Calculated properties

* a-In–Ga–Zn–O with cation ratio In:Ga:Zn = 1:3:6, O atom (bonded to 1 Ga and 3 Zn; 2.59 Å from the defect) at interstitial H (charge -1; as H on metal; nearest metals In at 1.8 Å, Zn at 1.9 Å, Zn at 2.5 Å, Zn at 3.0 Å and Zn at 3.0 Å): HSE06 on r2SCAN geometries (remark: such values missed their lab check; a learned potential made the glass; usually not the lowest form at this charge) quadrupole coupling C_Q of ¹⁷O 2.54 MHz
* non-crystalline InGaZnO₄, O atom (bonded to 1 In, 1 Ga and 1 Zn; 3.93 Å from the defect) at an O vacancy holding one H (charge -1; as H on metal; the missing O was bonded to 3 In and 1 Zn; nearest metals In at 2.1 Å, In at 2.1 Å, In at 2.4 Å, Zn at 2.4 Å and Zn at 3.0 Å): HSE06 on r2SCAN geometries (remark: such values missed their lab check; a learned potential made the glass; it may ionize in a larger cell; metals trap two of the electrons, and in HSE06 such forms are almost never as stable as charge +1) quadrupole coupling C_Q of ¹⁷O 3.70 MHz
* a-In–Ga–Zn–O with cation ratio In:Ga:Zn = 4:1:1, O atom (bonded to 3 In and 1 Ga at 1.86 to 2.44 Å), defect-free, melt-quenched sample 7: r²SCAN (remark: such values missed their lab check; a learned potential made the glass) quadrupole coupling C_Q of ¹⁷O -2.59 MHz, field-gradient asymmetry η 0.87
* amorphous Ga-Zn oxide (Ga:Zn = 5:1), O atom (bonded to 2 Ga and 1 Zn; 3.68 Å from the defect) at an O vacancy holding one H (charge -1; as H on metal; the missing O was bonded to 2 Ga and 2 Zn; nearest metals Zn at 1.6 Å, Ga at 1.8 Å, Ga at 2.1 Å, Zn at 2.2 Å and Ga at 3.2 Å): LAK on r2SCAN geometries (remark: such values missed their lab check; a learned potential made the glass; metals trap two of the electrons) quadrupole coupling C_Q of ¹⁷O 5.01 MHz